DFT results

Q: What does LDA give for MgZnO2 (space group Cmmm)?
A: The calculated largest energy gap near the Fermi level is 1.842 eV and the calculated HOMO-LUMO gap is 1.842 eV.
When Mg0.5Zn0.5O (alloy) is measured, the band gap is 4.5 eV (film).